Calculated properties

- As₂Mg₂Sr [P3̄m1], substitutional selenium on the arsenic site (SeAs), in the growth that favours it most: r²SCAN+rVV10 with HSE06 band edges (remark: further charges may be stable) formation energy ΔEf with the Fermi level at the center of the bandgap 0.00 eV